rhombohedral ZnInGaO4 (R3m), Au at the In position, ordered structure, neutral defect, directionally averaged | HSE06 (partly with r2SCAN force constants) + T-matrix and Boltzmann transport (remark: the same calculation in r2SCAN missed its lab check; the real, disordered material conducts heat much less well) | phonon thermal conductivity at room temperature and a defect density of 1 × 10¹⁷ cm⁻³ 24.6 W/(m·K) | phononic thermal conductivity at room temperature with 1 × 10¹⁸ defects per cubic centimeter 24.6 W/(m·K) | phonon thermal conductivity at room temperature and a defect density of 1 × 10¹⁹ cm⁻³ 24.1 W/(m·K) | lattice heat conductivity for 1 × 10²⁰ defects per cubic centimetre at room temperature 21.1 W/(m·K) | lattice thermal conductivity at room temperature for a defect concentration of 1 × 10²¹ cm⁻³ 12.6 W/(m·K)